Relaxed structures from a DFT study of the aqueous equilibrium [Pt(H2O)4]²⁺ + I⁻ ⇌ [PtI(H2O)3]⁺ + H2O

They can include metastable forms and fragments. Learned potentials proposed many of the starting structures.

A dissolved species (6 H, 1 I, 3 O and 1 Pt atoms, charge +1, singlet), relaxed in B3LYP-D4 in a continuum of water:
11
pbc="F F F"
Pt -0.244 -0.234 0.054
I -1.856 -2.276 0.117
O -0.699 0.194 -1.892
O 1.072 1.451 0.032
O 0.335 -0.497 1.999
H -0.183 -0.335 -2.528
H 1.983 1.195 0.264
H 0.327 -1.422 2.311
H 1.131 1.859 -0.851
H -1.637 0.065 -2.13
H -0.23 0 2.622

A dissolved species (6 H, 1 I, 3 O and 1 Pt atoms, charge +1, singlet), relaxed in B3LYP-D4 in a continuum of water:
11
pbc="F F F"
Pt -0.122 0.303 0.106
I -0.79 2.743 0.73
O 0.848 0.88 -1.597
O 0.377 -1.714 -0.395
O -1.022 -0.472 1.772
H 1.649 1.413 -1.436
H 0.802 -1.775 -1.27
H -1.152 0.159 2.505
H 1.019 -2.091 0.234
H -1.906 -0.835 1.573
H 0.298 1.389 -2.222

A dissolved species (6 H, 1 I, 3 O and 1 Pt atoms, charge +1, singlet), relaxed in B3LYP-D4 in a continuum of water:
11
pbc="F F F"
Pt 0.202 0.013 -0.346
I 1.626 0.59 -2.451
O 0.86 -1.924 -0.384
O -0.577 1.897 -0.211
O -0.931 -0.52 1.384
H 0.809 -2.343 0.496
H 1.782 -2.037 -0.682
H -1.098 2.173 -0.989
H 0.087 2.596 -0.064
H -1.878 -0.614 1.174
H -0.883 0.168 2.072

A dissolved species (6 H, 1 I, 3 O and 1 Pt atoms, charge +1, singlet), relaxed in B3LYP-D4 in a continuum of water:
11
pbc="F F F"
Pt -0.13 0.416 0.184
I -1.107 2.776 0.701
O 0.853 1.145 -1.456
O 0.636 -1.541 -0.185
O -1.024 -0.392 1.839
H 0.267 1.244 -2.229
H 0.513 -1.817 -1.111
H -1.464 0.253 2.424
H 1.595 -1.591 -0.021
H -1.71 -1.042 1.596
H 1.571 0.549 -1.741

A dissolved species (6 H, 1 I, 3 O and 1 Pt atoms, charge +1, singlet), relaxed in B3LYP-D4 in a continuum of water:
11
pbc="F F F"
Pt 0.188 0.009 -0.403
I 1.616 0.638 -2.491
O 0.91 -1.905 -0.439
O -0.662 1.866 -0.292
O -0.951 -0.559 1.312
H 0.52 -2.44 0.279
H 1.877 -1.968 -0.321
H -0.92 2.251 -1.151
H -0.087 2.525 0.14
H -1.881 -0.278 1.244
H -0.609 -0.138 2.122

A dissolved species (6 H, 1 I, 3 O and 1 Pt atoms, charge +1, singlet), relaxed in B3LYP-D4 in a continuum of water:
11
pbc="F F F"
Pt 0.23 0.026 -0.32
I 1.651 0.59 -2.431
O 0.857 -1.921 -0.365
O -0.508 1.927 -0.168
O -0.902 -0.485 1.415
H 0.878 -2.317 0.527
H 1.747 -2.057 -0.74
H -1.274 2.083 -0.752
H 0.133 2.635 -0.366
H -1.809 -0.754 1.181
H -1.002 0.274 2.018

A dissolved species with 12 outer waters (30 H, 1 I, 15 O and 1 Pt atoms, charge +1, singlet), relaxed in B3LYP-D4 in a continuum of water:
47
pbc="F F F"
Pt -0.383 0.179 -1.772
I 1.412 1.02 -3.488
O 0.308 -1.729 -2.013
O -1.081 2.071 -1.409
O -1.79 -0.537 -0.357
H -0.324 -2.4 -1.591
H 1.168 -1.791 -1.502
H -1.023 2.724 -2.169
H -0.501 2.425 -0.655
H -2.541 0.106 -0.272
H -1.336 -0.508 0.547
O -1.042 3.817 -3.389
H -0.987 4.73 -3.064
H -0.26 3.709 -3.955
O 0.539 2.797 0.507
H 1.16 3.342 -0.035
H 1.033 1.964 0.692
O -0.638 -0.287 1.983
H 0.301 -0.08 1.749
H -1.042 0.59 2.203
O 2.521 -1.697 -0.549
H 2.612 -2.518 -0.003
H 3.346 -1.617 -1.053
O 2.199 4.002 -1.335
H 2.085 3.315 -2.017
H 1.821 4.803 -1.733
O -1.741 2.23 2.177
H -2.445 2.089 1.51
H -1.009 2.633 1.67
O 2.559 -3.951 0.988
H 2.948 -4.726 0.551
H 3.05 -3.863 1.821
O -0.23 -4.325 1.343
H -0.501 -3.739 2.091
H 0.738 -4.2 1.255
O -3.43 1.581 -0.036
H -4.339 1.75 -0.325
H -2.842 2.021 -0.685
O -1.424 -3.311 -0.868
H -0.998 -3.695 -0.055
H -1.921 -2.535 -0.548
O 1.859 0.403 1.119
H 2.147 -0.306 0.494
H 2.567 0.478 1.776
O -1.083 -2.61 3.33
H -0.556 -2.632 4.143
H -0.904 -1.724 2.928
